DFT results

compound	space group	case	functional	remark	result
CrN<sub>2</sub> (11-20) surface	P-6m2, no. 187	8.0 Å film	r²SCAN	doubtful	surface energy 2.47 J/m2
BeCd<sub>3</sub>Se<sub>4</sub>	P-43m, no. 215	-	r²SCAN	-	formation energy -0.76 eV/atom
tetragonal TlS (100) surface	I4/mcm, no. 140	11.5 Å film	r²SCAN	-	ionization potential 5.90 eV
In<sub>6</sub>Ga<sub>2</sub>Bi	C2/m, no. 12	-	WC	doubtful	density of states within about 0.2 eV of the Fermi level 0.432 states/eV per atom
PdAg<sub>4</sub>Zn<sub>5</sub> (110) surface	P4/mmm, no. 123	8.8 Å film	PBEsol	-	density of states within about 0.2 eV of the Fermi level 0.329 states/eV per atom
Sr<sub>3</sub>Zn<sub>2</sub>Sn<sub>2</sub>	Immm, no. 71	-	PBEsol	without LO-TO splitting	highest zone-center phonon 205 cm-1
BaV<sub>3</sub>O<sub>8</sub>	P2<sub>1</sub>/m, no. 11	Pd<sub>V</sub> (site 3 of 3), 1 in 12	HSE12	-	computed gap between filled and empty levels 1.951 eV; net spin moment of the cell 3 μB; largest spin moment on one atom 0.780 μB
Mn<sub>3</sub>Ru<sub>2</sub>CoAs<sub>3</sub>	Amm2, no. 38	-	r2SCAN+rVV10	-	density of states within about 0.2 eV of the Fermi level 0.419 states/eV per atom; spin polarisation near the Fermi level -34.58 %; largest spin moment on one atom 3.898 μB
CdGa4P4S	Cm	Hg substituting for Ga (site 2 of 4), 1 in 12	HSE06	-	computed widest gap near the Fermi level 1.716 eV; computed gap between filled and empty levels 0.000 eV
1T-VSe<sub>2</sub>	P-3m1, no. 164	Zr<sub>V</sub>, 1 in 9	LDA	not the ground state; doubtful	density of states within about 0.4 eV of the Fermi level 0.673 states/eV per atom
HfTiAl2	P4/mmm	-	HSE06	-	density of states within about 0.4 eV of the Fermi level 0.552 states/eV per atom
Ni2SiO4	Fd-3m	Li substituting for Ni, 1 in 8	PBEsol	-	substitution energy -2.76 eV
Li<sub>2</sub>PtAl (110) surface	F-43m, no. 216	6.4 Å film	HSE06	-	density of states within about 0.2 eV of the Fermi level 0.349 states/eV per atom
NbW<sub>2</sub>CrN<sub>2</sub>	P4mm, no. 99	-	SCAN+rVV10	-	computed band gap 0.00 eV
MgScCu<sub>4</sub>	F-43m, no. 216	Ag<sub>Mg</sub>, 12.5% Ag	PBEsol	-	density of states within about 0.4 eV of the Fermi level 0.514 states/eV per atom
Hf<sub>4</sub>FePt (101) surface	P4/mcc, no. 124	4.2 Å film	r²SCAN	-	surface energy 1.93 J/m2